{"compound": "BaPb3O4", "space_group": "I4mm, #107", "system": "uniaxial strain ε = -0.75% along [100]", "method": "DFT (PBEsol)", "remark": "without LO-TO splitting", "highest zone-center phonon frequency [cm⁻¹]": 454}